Computed values

| Crystal | System | Theory | Result |
|---|---|---|---|
| Ru(10-15) with adsorbed CCOH | - | rev-vdW-DF2 | shortest C-Ru distance (adsorbate C, surface Ru) 2.03 Å; d(C–C) in the adsorbate 1.43 Å; adsorbate C–O bond length 1.36 Å; adsorbate O–H bond length 0.98 Å |
| otherwise bare RuAl(110) slab with adsorbed acetic acid | non-dissociative adsorption, θ = 1.00 nm⁻² | rev-vdW-DF2 | shortest adsorbate–surface C–Ru distance 2.10 Å |